Crystal  Space group  System  Functional  γ_surf [J m-2]
iron cobaltite (Co₂FeO₄)  Imma  (110) face  DFT-r2SCAN  1.31
AgHg2BS4  Pmn21  (010) surface  r2SCAN+rVV10  0.37